r²SCAN+rVV10 gives a surface Al atom (bonded to 4 O, and to F of the adsorbate; 3.0 Å below the adsorbate-free surface's top heavy atom) beside reacted HF (split into F (on Al) and H (on O)) on amorphous Al2O3 with 7.2 F atoms/nm² (surface coverage 0.90 nm⁻²) (remark: one small patch, and a learned potential made the glass; the surface is metastable, as it has a lower form; other products may be lower) a shortest bond length Al-O of 1.76 Å, a longest bond length Al-O of 1.87 Å and a bond length Al-F (to the adsorbate) of 2.13 Å.